Computed values

## manganese substituted for aluminum at the (101)[010] symmetrical tilt grain boundary in theta-CuAl2, Γ = 1/0.92 atoms/nm²
DFT (r2SCAN) results
remark: not checked against measurements; a lower structure of the clean boundary exists
ΔE_seg for the lowest-energy segregation site, bulk CuAl2 substitutional reference (negative = attractive): -0.13 eV